First-principles data

[scalar-relativistic Hartree-Fock] isolated Ta⁰–W⁰ atom pair, lowest potential curve found, separated-atom asymptote set to zero (remark: not checked against measurements; lacks spin-orbit coupling, which matters here): pair potential V(r) at r = 1.8 Å = 5.374 eV, pair potential V(r) at r = 2 Å = 2.295 eV
[r2SCAN+rVV10] wz-AlN with a cation-site Sc concentration of 25%, (0001) film, -2% epitaxial strain, one Al36Sc12N48 SQS supercell (remark: this method missed its lab check): high-frequency relative permittivity ε_∞ perpendicular to c = 4.77, ε_∞ parallel to c = 4.98